Relaxed structures from a DFT study of B on Ga's site at the As core of the Lomer edge dislocation in GaAs (F-43m)

They can include metastable forms and reference structures, such as a clean host or a free molecule. Learned potentials proposed many of the starting structures, and made any amorphous part.

The defect in the dipole's cell (As280BGa279), relaxed in r2SCAN:
560
Lattice="19.9079 -20.1493 -2.0116 19.9108 20.1493 1.9971 0 0 16.0337" pbc="T T T"
Ga 19.942 -18.007 -0.008
As 22.038 -16.567 -0.009
As 18.054 -16.53 -0.008
Ga 20.437 -12.253 -0.008
Ga 24.431 -12.279 -0.011
Ga 16.542 -12.149 -0.006
Ga 12.631 -11.985 -0.005
As 26.514 -10.876 -0.012
As 18.529 -10.759 -0.007
As 22.451 -10.812 -0.009
As 10.617 -10.679 -0.004
As 14.637 -10.683 -0.006
Ga 8.639 -6.678 -0.003
Ga 12.6 -6.676 -0.005
Ga 16.499 -6.566 -0.006
Ga 20.371 -6.475 -0.009
Ga 24.393 -6.456 -0.006
Ga 32.633 -6.383 0.01
As 10.618 -5.362 -0.004
As 6.734 -5.226 -0.003
As 14.505 -5.225 -0.005
As 18.355 -5.038 -0.007
As 22.32 -5.024 -0.005
As 34.738 -4.995 -0.022
As 26.359 -4.942 0.019
Ga 9.396 -1.237 -0.005
Ga 11.83 -1.237 -0.004
Ga 5.552 -0.822 -0.002
Ga 15.669 -0.82 -0.007
Ga 1.537 -0.745 -0.001
Ga 19.675 -0.738 -0.008
Ga 23.7 -0.684 -0.007
Ga 33.14 -0.713 -0.006
Ga 37.31 -0.702 -0.014
Ga 28.491 -6.318 0.068
Ga 27.739 -0.626 0.057
As 30.642 -4.74 0.212
As 19.546 -19.411 1.996
Ga 18.283 -15.108 1.994
Ga 22.255 -15.141 1.995
As 20.321 -13.679 1.995
As 24.345 -13.733 1.995
As 16.469 -13.53 1.996
Ga 18.53 -9.363 1.997
Ga 22.455 -9.364 1.995
Ga 26.492 -9.394 1.994
Ga 10.62 -9.336 2
Ga 14.627 -9.336 1.998
As 8.611 -8.02 2.001
As 12.626 -8.018 1.999
As 16.578 -7.935 1.998
As 20.47 -7.9 1.996
As 24.465 -7.923 1.994
As 28.521 -7.888 1.994
Ga 10.613 -4.029 2
Ga 6.846 -3.866 2.001
Ga 14.381 -3.864 2
B 31.127 -3.735 1.993
Ga 18.147 -3.624 1.997
Ga 22.103 -3.588 1.996
Ga 34.871 -3.572 1.992
Ga 26.197 -3.421 1.994
As 8.789 -2.511 2
As 12.435 -2.512 2
As 32.699 -2.252 1.991
As 5.121 -2.215 2.003
As 16.1 -2.211 1.998
As 20.025 -2.143 1.997
As 24.005 -2.099 1.995
As 36.994 -2.127 1.99
As 28.199 -2.021 1.993
Ga 8.179 1.912 2.002
Ga 13.042 1.913 1.998
Ga 4.05 2.098 2.003
Ga 17.168 2.102 1.997
Ga 21.176 2.153 1.996
Ga 25.099 2.22 1.996
Ga 35.9 2.174 1.99
Ga 28.776 2.676 1.994
Ga 32.243 2.653 1.993
As 10.611 3.112 2
As 6.237 3.47 2.001
As 14.983 3.472 1.998
As 19.084 3.589 1.997
As 23.048 3.649 1.996
As 26.757 3.933 1.994
As 34.267 3.909 1.992
As 30.52 4.261 1.993
Ga 8.6 7.724 2.002
Ga 12.634 7.72 1.999
Ga 16.715 7.863 1.996
Ga 20.706 7.898 1.996
Ga 24.6 8.003 1.995
Ga 28.515 8.163 1.994
As 10.62 9.249 1.998
As 14.636 9.263 1.996
As 18.694 9.333 1.997
As 22.614 9.392 1.995
As 26.508 9.465 1.995
Ga 24.654 13.58 1.995
Ga 16.803 13.662 1.995
Ga 20.792 13.667 1.997
As 18.844 15.117 1.995
As 22.798 15.109 1.996
As 30.642 -4.74 3.774
Ga 28.491 -6.318 3.919
Ga 27.739 -0.626 3.93
Ga 19.946 -18.006 3.999
As 22.041 -16.566 4
As 18.058 -16.529 3.995
Ga 20.438 -12.253 3.999
Ga 24.432 -12.279 4
Ga 16.542 -12.15 4
Ga 12.632 -11.987 4.002
As 26.514 -10.876 4
As 18.529 -10.759 4.001
As 22.451 -10.812 3.998
As 10.618 -10.679 4.004
As 14.637 -10.684 4.002
Ga 8.639 -6.678 4.006
Ga 12.601 -6.676 4.004
Ga 16.499 -6.566 4.003
Ga 20.371 -6.475 4.001
Ga 24.392 -6.456 3.995
Ga 32.634 -6.384 3.976
As 10.618 -5.362 4.005
As 6.734 -5.226 4.006
As 14.505 -5.225 4.004
As 18.355 -5.038 4.001
As 22.32 -5.024 3.997
As 34.738 -4.994 4.005
As 26.359 -4.942 3.969
Ga 9.396 -1.237 4.005
Ga 11.83 -1.237 4.005
Ga 5.552 -0.822 4.007
Ga 15.669 -0.82 4.002
Ga 1.537 -0.745 4.008
Ga 19.675 -0.738 4.002
Ga 23.7 -0.684 3.998
Ga 33.14 -0.713 3.989
Ga 37.31 -0.702 3.995
As 7.748 0.531 4.006
As 13.474 0.533 4.003
As 3.674 0.693 4.008
As 17.541 0.7 4.001
As 21.562 0.755 4.002
As 25.581 0.843 4.003
As 35.378 0.768 3.977
As 29.243 1.324 3.991
As 31.734 1.297 3.982
Ga 10.613 4.637 4.005
Ga 6.4 4.913 4.006
Ga 14.826 4.913 4.003
Ga 18.879 5.01 4.002
Ga 22.844 5.058 4.003
Ga 26.676 5.301 3.999
Ga 34.365 5.291 3.991
Ga 30.526 5.565 3.994
As 8.58 6.219 4.005
As 12.649 6.218 4.004
As 16.792 6.414 4.003
As 20.809 6.479 4.002
As 24.664 6.629 4
As 28.518 6.828 3.998
As 32.534 6.828 3.995
Ga 10.634 10.743 4.005
Ga 14.666 10.739 4.004
Ga 18.703 10.774 4.003
Ga 22.622 10.783 4
Ga 26.523 10.81 3.999
As 16.697 12.211 4.003
As 20.683 12.245 4.001
As 24.572 12.212 3.999
As 12.661 12.256 4.004
Ga 19.019 16.543 4.002
Ga 22.986 16.52 4.001
As 21.094 17.997 4.001
Ga 30.548 -3.318 5.914
As 19.559 -19.406 6.006
Ga 18.286 -15.106 6
Ga 22.258 -15.14 6.004
As 20.324 -13.678 6.002
As 24.347 -13.732 6.005
As 16.471 -13.53 6.003
Ga 18.53 -9.365 6.006
Ga 22.457 -9.364 6.002
Ga 26.516 -9.359 5.985
Ga 30.524 -9.38 5.993
Ga 10.62 -9.338 6.009
Ga 14.627 -9.339 6.007
As 8.612 -8.021 6.01
As 12.626 -8.019 6.008
As 16.578 -7.937 6.007
As 20.47 -7.901 6.005
As 24.465 -7.918 5.998
As 28.537 -7.816 5.962
Ga 10.617 -4.029 6.009
Ga 6.849 -3.865 6.01
Ga 14.387 -3.863 6.008
Ga 18.16 -3.625 6.005
Ga 22.132 -3.592 6.001
Ga 26.232 -3.515 5.992
Ga 34.855 -3.531 6.006
As 8.793 -2.511 6.009
As 12.441 -2.511 6.008
As 5.125 -2.215 6.012
As 16.109 -2.212 6.006
As 20.046 -2.146 6.003
As 24.059 -2.113 5.996
As 37.003 -2.122 6.001
As 28.219 -2.005 5.96
As 32.841 -2.044 6.025
Ga 8.181 1.912 6.011
Ga 13.045 1.913 6.008
Ga 4.052 2.099 6.012
Ga 17.172 2.101 6.007
Ga 21.181 2.151 6.007
Ga 25.11 2.213 6.006
Ga 35.902 2.177 5.982
Ga 32.251 2.647 5.987
Ga 28.782 2.669 5.992
As 10.612 3.112 6.01
As 6.238 3.471 6.011
As 14.986 3.471 6.008
As 19.088 3.588 6.008
As 23.055 3.645 6.009
As 26.764 3.929 6.004
As 34.269 3.911 5.992
As 30.526 4.256 5.992
Ga 8.601 7.724 6.009
Ga 12.635 7.72 6.01
Ga 16.715 7.863 6.01
Ga 20.707 7.897 6.008
Ga 24.601 8.004 6.005
Ga 28.516 8.163 6.001
As 10.621 9.248 6.011
As 14.637 9.263 6.012
As 18.694 9.333 6.009
As 22.615 9.392 6.005
As 26.509 9.465 6.004
Ga 24.655 13.58 6.004
Ga 16.803 13.662 6.011
Ga 20.792 13.667 6.006
As 18.844 15.117 6.008
As 22.798 15.109 6.006
Ga 19.954 -18.004 8.01
As 22.047 -16.562 8.01
As 18.074 -16.517 8.009
Ga 20.438 -12.254 8.008
Ga 24.439 -12.268 8.003
Ga 16.542 -12.153 8.011
Ga 12.632 -11.992 8.012
As 26.521 -10.856 7.997
As 18.528 -10.761 8.01
As 22.452 -10.81 8.007
As 10.62 -10.681 8.013
As 14.637 -10.687 8.011
Ga 8.638 -6.678 8.014
Ga 12.6 -6.677 8.012
Ga 16.498 -6.566 8.011
Ga 20.368 -6.475 8.008
Ga 24.379 -6.461 8.005
Ga 28.473 -6.358 7.994
Ga 32.577 -6.363 7.999
As 10.618 -5.362 8.013
As 6.732 -5.226 8.014
As 14.505 -5.225 8.012
As 18.354 -5.038 8.009
As 22.317 -5.024 8.007
As 26.356 -4.966 8.002
As 34.702 -4.979 8.008
As 30.525 -4.834 7.953
Ga 9.4 -1.237 8.013
Ga 11.834 -1.237 8.013
Ga 5.557 -0.822 8.016
Ga 15.677 -0.821 8.01
Ga 1.546 -0.743 8.017
Ga 19.691 -0.741 8.009
Ga 23.729 -0.699 8.004
Ga 37.331 -0.702 8.005
Ga 27.824 -0.635 7.991
Ga 33.239 -0.617 8.018
As 7.751 0.532 8.015
As 13.48 0.532 8.012
As 3.68 0.695 8.017
As 17.552 0.697 8.01
As 21.584 0.746 8.008
As 25.624 0.815 8.003
As 35.432 0.808 8.004
As 29.275 1.337 8.003
As 31.762 1.334 8.005
Ga 10.614 4.639 8.014
Ga 6.403 4.915 8.015
Ga 14.827 4.913 8.013
Ga 18.882 5.009 8.013
Ga 22.849 5.054 8.013
Ga 26.681 5.3 8.007
Ga 34.369 5.289 7.998
Ga 30.529 5.559 7.998
As 8.581 6.223 8.015
As 12.649 6.22 8.015
As 16.793 6.414 8.015
As 20.813 6.476 8.012
As 24.667 6.627 8.009
As 28.522 6.826 8.004
As 32.536 6.825 8.002
Ga 14.648 10.762 8.007
Ga 18.699 10.776 8.013
Ga 22.62 10.785 8.009
Ga 26.523 10.809 8.008
As 16.691 12.214 8.016
As 20.68 12.246 8.011
As 24.572 12.211 8.008
As 12.635 12.29 8.006
Ga 22.989 16.522 8.01
Ga 19.024 16.55 8.012
As 21.101 17.999 8.01
As 19.559 -19.407 10.014
Ga 18.287 -15.105 10.019
Ga 22.262 -15.134 10.014
As 20.325 -13.677 10.015
As 24.353 -13.721 10.012
As 16.472 -13.53 10.018
Ga 18.529 -9.365 10.014
Ga 22.455 -9.363 10.012
Ga 26.506 -9.374 10.011
Ga 30.522 -9.385 10.01
Ga 10.62 -9.337 10.017
Ga 14.627 -9.339 10.015
As 8.611 -8.021 10.018
As 12.626 -8.019 10.016
As 16.577 -7.937 10.015
As 20.468 -7.9 10.013
As 24.463 -7.921 10.011
As 28.517 -7.851 10.01
Ga 10.618 -4.029 10.017
Ga 6.849 -3.865 10.018
Ga 14.388 -3.864 10.016
Ga 18.161 -3.625 10.014
Ga 22.13 -3.594 10.012
Ga 26.219 -3.518 10.011
Ga 34.84 -3.52 10.009
Ga 30.517 -3.358 10.01
As 8.793 -2.511 10.017
As 12.442 -2.512 10.017
As 5.125 -2.215 10.02
As 16.111 -2.213 10.014
As 20.047 -2.147 10.014
As 24.058 -2.115 10.012
As 37.001 -2.122 10.007
As 28.222 -2.023 10.011
As 32.833 -2.032 10.009
Ga 8.184 1.914 10.019
Ga 13.048 1.913 10.016
Ga 4.057 2.1 10.021
Ga 17.177 2.1 10.014
Ga 21.192 2.145 10.013
Ga 25.132 2.196 10.013
Ga 35.926 2.202 10.007
Ga 28.79 2.673 10.01
Ga 32.256 2.673 10.009
As 10.614 3.114 10.018
As 6.242 3.473 10.02
As 14.989 3.471 10.017
As 19.096 3.585 10.015
As 23.07 3.633 10.013
As 26.769 3.927 10.011
As 34.28 3.922 10.009
As 30.524 4.269 10.01
Ga 8.6 7.735 10.015
Ga 12.629 7.731 10.015
Ga 16.708 7.872 10.015
Ga 20.705 7.899 10.014
Ga 24.601 8.004 10.012
Ga 28.519 8.158 10.011
As 10.615 9.264 10.013
As 14.628 9.277 10.016
As 18.692 9.335 10.017
As 22.615 9.392 10.013
As 26.512 9.462 10.012
Ga 24.651 13.581 10.012
Ga 16.774 13.678 10.018
Ga 20.782 13.67 10.014
As 18.832 15.119 10.015
As 22.794 15.109 10.013
Ga 19.947 -18.005 12.019
As 22.042 -16.564 12.016
As 18.058 -16.529 12.023
Ga 20.439 -12.252 12.019
Ga 24.439 -12.267 12.02
Ga 16.543 -12.149 12.021
Ga 12.632 -11.987 12.021
As 26.521 -10.856 12.024
As 18.529 -10.759 12.019
As 22.453 -10.809 12.017
As 10.618 -10.679 12.021
As 14.637 -10.684 12.02
Ga 8.638 -6.678 12.022
Ga 12.6 -6.676 12.02
Ga 16.498 -6.566 12.019
Ga 20.368 -6.475 12.017
Ga 24.379 -6.46 12.017
Ga 28.473 -6.358 12.027
Ga 32.577 -6.363 12.02
As 10.618 -5.362 12.021
As 6.732 -5.226 12.021
As 14.504 -5.225 12.02
As 18.354 -5.038 12.018
As 22.317 -5.024 12.018
As 26.357 -4.966 12.02
As 34.702 -4.98 12.01
Ga 9.4 -1.237 12.021
Ga 11.834 -1.238 12.021
Ga 5.557 -0.822 12.023
Ga 15.677 -0.822 12.019
Ga 1.546 -0.744 12.024
Ga 19.691 -0.742 12.019
Ga 23.729 -0.7 12.021
Ga 37.331 -0.702 12.01
Ga 27.824 -0.634 12.03
Ga 33.239 -0.617 12
As 7.751 0.531 12.023
As 13.48 0.532 12.02
As 3.68 0.695 12.025
As 17.552 0.697 12.018
As 21.584 0.746 12.018
As 25.624 0.815 12.022
As 35.432 0.808 12.01
As 29.276 1.337 12.017
As 31.762 1.334 12.014
Ga 10.613 4.644 12.021
Ga 6.404 4.92 12.023
Ga 14.824 4.917 12.019
Ga 18.88 5.012 12.017
Ga 22.848 5.053 12.014
Ga 26.681 5.3 12.015
Ga 34.37 5.289 12.019
Ga 30.529 5.559 12.022
As 8.581 6.23 12.022
As 12.646 6.227 12.02
As 16.789 6.418 12.019
As 20.812 6.476 12.016
As 24.666 6.627 12.015
As 28.522 6.826 12.017
As 32.536 6.825 12.016
Ga 14.638 10.768 12.02
Ga 18.693 10.781 12.019
Ga 22.617 10.786 12.016
Ga 26.522 10.81 12.015
As 16.684 12.219 12.02
As 20.677 12.247 12.018
As 24.57 12.211 12.015
As 12.627 12.292 12.021
Ga 22.989 16.522 12.018
Ga 19.022 16.55 12.019
As 21.101 17.999 12.018
As 30.525 -4.834 12.066
As 19.547 -19.41 14.022
Ga 18.283 -15.108 14.024
Ga 22.256 -15.14 14.021
As 20.322 -13.679 14.022
As 24.346 -13.732 14.019
As 16.469 -13.53 14.025
Ga 18.53 -9.363 14.023
Ga 22.457 -9.363 14.022
Ga 26.516 -9.358 14.036
Ga 30.524 -9.38 14.027
Ga 10.619 -9.336 14.025
Ga 14.627 -9.337 14.024
As 8.61 -8.02 14.026
As 12.626 -8.019 14.024
As 16.578 -7.936 14.023
As 20.47 -7.9 14.022
As 24.466 -7.918 14.024
Ga 10.617 -4.029 14.025
Ga 6.849 -3.865 14.025
Ga 14.387 -3.864 14.025
Ga 18.16 -3.625 14.022
Ga 22.132 -3.592 14.024
Ga 26.232 -3.515 14.03
Ga 34.856 -3.531 14.012
As 8.793 -2.512 14.024
As 12.44 -2.512 14.026
As 5.125 -2.215 14.027
As 16.109 -2.213 14.023
As 20.046 -2.146 14.024
As 24.059 -2.113 14.028
As 37.003 -2.122 14.014
As 32.841 -2.045 13.992
Ga 8.181 1.914 14.026
Ga 13.044 1.913 14.023
Ga 4.053 2.1 14.029
Ga 17.171 2.102 14.02
Ga 21.18 2.151 14.019
Ga 25.11 2.214 14.019
Ga 35.902 2.178 14.032
Ga 32.252 2.647 14.032
Ga 28.782 2.669 14.029
As 10.612 3.114 14.024
As 6.239 3.473 14.026
As 14.985 3.472 14.022
As 19.088 3.588 14.02
As 23.055 3.644 14.018
As 26.764 3.929 14.018
As 34.269 3.911 14.026
As 30.526 4.256 14.027
Ga 8.6 7.735 14.028
Ga 12.629 7.731 14.027
Ga 16.707 7.871 14.023
Ga 20.704 7.898 14.019
Ga 24.599 8.004 14.019
Ga 28.515 8.163 14.02
As 10.615 9.264 14.03
As 14.627 9.277 14.024
As 18.691 9.334 14.021
As 22.613 9.393 14.019
As 26.508 9.465 14.019
Ga 24.651 13.581 14.019
Ga 16.774 13.678 14.022
Ga 20.782 13.67 14.022
As 18.832 15.119 14.022
As 22.794 15.108 14.021
As 28.537 -7.815 14.059
Ga 30.547 -3.317 14.105
As 28.219 -2.004 14.061
As 7.748 0.531 16.03
As 13.474 0.533 16.027
As 3.674 0.694 16.033
As 17.541 0.7 16.025
As 21.562 0.754 16.024
As 25.581 0.843 16.023
As 35.379 0.769 16.037
As 29.243 1.325 16.029
As 31.733 1.297 16.037
Ga 10.612 4.639 16.029
Ga 6.401 4.915 16.031
Ga 14.825 4.914 16.027
Ga 18.879 5.01 16.024
Ga 22.843 5.058 16.023
Ga 26.676 5.301 16.023
Ga 34.365 5.291 16.026
Ga 30.526 5.565 16.025
As 8.58 6.223 16.029
As 12.648 6.22 16.027
As 16.791 6.414 16.025
As 20.808 6.479 16.024
As 24.663 6.629 16.023
As 28.518 6.828 16.023
As 32.534 6.828 16.023
Ga 14.647 10.762 16.033
Ga 18.699 10.775 16.025
Ga 22.619 10.784 16.024
Ga 26.521 10.81 16.024
As 16.691 12.214 16.023
As 20.679 12.246 16.025
As 24.57 12.212 16.024
As 12.635 12.29 16.036
Ga 19.024 16.55 16.025
Ga 22.989 16.521 16.025
As 21.101 17.999 16.025
